First-principles data

| Crystal | Symmetry | System | Functional | Remark | Result |
|---|---|---|---|---|---|
| GaB3P2Sb2 | No. 38 | - | HISS | - | theoretical E_g 0.00 eV |
| NiCoHfSi2 | No. 66 | -1.2% biaxial strain in the (001) plane | r2SCAN | - | N(E) within ~0.2 eV of E_F 0.526 states/eV per atom; E_strained − E_unstrained 5.054 meV per atom; average in-plane stress (σ_xx + σ_yy)/2 (tensile > 0) -5.041 GPa |
| KAuS2O8 | P-1 | - | r2SCAN | - | harmonic mean of the directional hole effective masses 2.583 m_e |
| potassium niobate | No. 38 | - | PBEsol | doubtful: a reported test of magnetic order or of stability may not show what is said of it | electron effective mass m* 0.47 m_e |
| vacancy-ordered double perovskite cesium hafnium bromide | - | - | PBEsol | - | cell volume per atom 34.7 A^3/atom |
| PtVSe4 | No. 12 | - | rev-vdW-DF2 | - | cell volume per atom 20.8 A^3/atom |
| Mo3NbSSe7 | No. 156 | -0.8% biaxial strain in the (0001) plane | HSE06 | - | theoretical E_g 0.00 eV |
| CuAg7 | No. 123 | +1% biaxial strain in the (110) plane | mBEEF | - | N(E) within ~0.2 eV of E_F 0.270 states/eV per atom |
| CoCaS2O8 | No. 12 | - | HSE06 | - | highest spin magnetic moment among all atomic sites 2.770 μB |
| Hg4CdSeTe4 | No. 44 | -1% biaxial strain in the (001) plane | PBEsol | - | theoretical E_g 0.00 eV |
| barium hexafluorosilicate | No. 148 | - | PBEsol | - | theoretical E_g 7.46 eV |
| Ni2Co4Fe2Mn | No. 156 | - | PBEsol | doubtful | enthalpy of formation 0.04 eV per atom |
| NiCoLuAs2 | No. 129 | - | r2SCAN | - | N(E) within ~0.2 eV of E_F 0.444 states/eV per atom |
| Zr2S3 | No. 12 | -2.25% uniaxial strain along [100], other dimensions held | BLYP | - | N(E) within ~0.2 eV of E_F 0.479 states/eV per atom |
| NiAgRu6 | P2/m | - | PBEsol | - | elastic Debye temperature θ_D 490.1 K |
| Ga2CuMg6 | No. 189 | - | HISS | - | lowest optical-branch frequency at the BZ center (negative for an imaginary mode) 68.74 cm⁻¹ |
| Pd3IrY2 | No. 166 | - | WC | - | N(E) within ~0.2 eV of E_F 0.768 states/eV per atom |
| TaHfGe | No. 129 | - | vdW-DF2 | doubtful: it includes the strain energy of another functional's geometry | enthalpy of formation -0.27 eV per atom |
| PtNa2C6N6 | No. 162 | +1% biaxial strain in the (0001) plane | r2SCAN | - | E_strained − E_unstrained 0.079 meV per atom; average in-plane stress (σ_xx + σ_yy)/2 (tensile > 0) 0.219 GPa |
| CdZnSn4Pb2Te8 | No. 69 | - | PET-MAD-S 1.6 (machine-learned potential) | - | cell volume per atom 31.4 A^3/atom |
| MoWS3Se | - | ultrathin sheet, -2% uniaxial strain in its plane, at right angles to a shortest lattice vector | r2SCAN | - | harmonic mean of the directional hole effective masses 0.494 m_e; E_strained − E_unstrained 5.156 meV per atom; in-plane uniaxial stress (+ tensile, − compressive) -2.810 N/m |
| Au3CuAg2 | No. 156 | - | PBEsol | - | N(E) within ~0.2 eV of E_F 0.298 states/eV per atom |
| CoUP2 | No. 129 | +1% uniaxial strain along [001] | PBEsol | - | cell length a 3.635 Å; c 9.172 Å; calculated density 9.836 g/cm^3; nearest-neighbor distance averaged over all atoms 2.463 Å; d_min(U–first shell) 2.800 Å; maximum first-shell bond length around uranium 3.027 Å |
| BiGa2Sr2 | No. 65 | on the lattice of Sr2Sn2Bi | PBEsol | - | N(E) within ~0.2 eV of E_F 0.674 states/eV per atom |